Calculated properties

When the Mg-vacancy pair (Mg$_{Si}$–V$_{N}$) in β-Si$_{3}$N$_{4}$ (N site type: 3 × Si at mean 1.73 Å, spin polarization 1 μB at q = 0 and 0 μB at q = -1) is calculated with HSE06 (remark: one charge is never the lowest (negative U); the carrier changes its orbital on the way; from an extrapolated curve; such barriers missed their lab check, and real ones can be far lower), the nonradiative electron capture barrier in the Marcus approximation, charge state 0 before capture is 1.90 eV, the hole capture barrier E$_{b}$ (classical, CCD, initial charge state q = -1) is 0.03 eV and the Marcus barrier for hole capture in charge state -1 is 0.04 eV.

When a substitutional Te impurity at the O site in β-Ga$_{2}$O$_{3}$ (space group C2/m) (4-fold Ga-coordinated O site, mean distance 2.01 Å, total magnetic moment 0 μB for q = +6 and 1 μB for q = +5, metastable configuration for q = +5) is calculated with r²SCAN (remark: it has rearranged away from the named sites; the same atoms are lower as another defect; one charge is never the lowest (negative U); an unsure charge correction; the host also self-traps holes; from an extrapolated curve; such barriers missed their lab check, and real ones can be far lower), the Marcus barrier for hole capture in charge state +5 is 0.07 eV.

We ran r²SCAN on Cu at a substitutional site in diamond-cubic Ge (M$_{tot}$ = 1 μ_B at q = 0, M$_{tot}$ = 2 μ_B at q = -1) (remark: the spin is unsure; depends on the cell's size; the carrier changes its orbital on the way; such barriers missed their lab check, and real ones can be far lower) and found that its nonradiative electron capture barrier in the Marcus approximation, charge state 0 before capture is 2.10 eV and its Marcus barrier for hole capture in charge state -1 is 0.16 eV.

We ran r²SCAN on Ti on Si's site next to a vacancy of C in 4H-SiC (space group P63mc) (on the hexagonal site of C and the quasi-cubic site of Si, net spin 1 μB at charge +1 and 0 μB at charge 0) (remark: the spin is unsure; a lower electronic state was found; such barriers missed their lab check, and real ones can be far lower) and found that its nonradiative electron capture barrier in the Marcus approximation, charge state +1 before capture is 0.84 eV, its hole capture barrier E$_{b}$ (classical, CCD, initial charge state q = 0) is 0.23 eV and its Marcus barrier for hole capture in charge state 0 is 0.21 eV.

We ran r²SCAN on the Si-vacancy pair (Si$_{Ga}$–V$_{As}$) in zinc-blende GaAs (M$_{tot}$ = 1 μ_B at q = +1, M$_{tot}$ = 0 μ_B at q = 0) (remark: one charge is never the lowest (negative U); such barriers missed their lab check, and real ones can be far lower) and found that its nonradiative electron capture barrier in the Marcus approximation, charge state +1 before capture is 0.35 eV, its hole capture barrier E$_{b}$ (classical, CCD, initial charge state q = 0) is 0.01 eV and its Marcus barrier for hole capture in charge state 0 is 0.01 eV.

We ran HSE06 on Al on Ga's site next to a vacancy of O in InGaZnO4 (space group P2/m) (with its cations ordered, on the O site with 1 Ga + 3 In neighbours at a mean 2.15 Å, net spin 1 μB at charge +1 and 0 μB at charge 0, in a metastable form at charge 0) (remark: one charge is never the lowest (negative U); the pair isn't bound at some charges; from an extrapolated curve; such barriers missed their lab check, and real ones can be far lower) and found that its nonradiative electron capture barrier in the Marcus approximation, charge state +1 before capture is 0.13 eV and its Marcus barrier for hole capture in charge state 0 is 1.19 eV.

When a substitutional Te impurity at the O site in baddeleyite-type HfO$_{2}$ (O site type: 4 × Hf at mean 2.20 Å, spin polarization 0 μB at q = +4 and 1 μB at q = +3) is calculated with DD-r2SCAN (remark: it has rearranged away from the named sites; one charge is never the lowest (negative U); an unsure charge correction; such barriers missed their lab check, and real ones can be far lower), the nonradiative electron capture barrier in the Marcus approximation, charge state +4 before capture is 0.46 eV.

When an interstitial Hf atom in diamond cubic Si (M$_{tot}$ = 2 μ_B at q = +2, M$_{tot}$ = 3 μ_B at q = +1) is calculated with r²SCAN (remark: the spin is unsure; such barriers missed their lab check, and real ones can be far lower), the nonradiative electron capture barrier in the Marcus approximation, charge state +2 before capture is 1.39 eV and the Marcus barrier for hole capture in charge state +1 is 0.00 eV.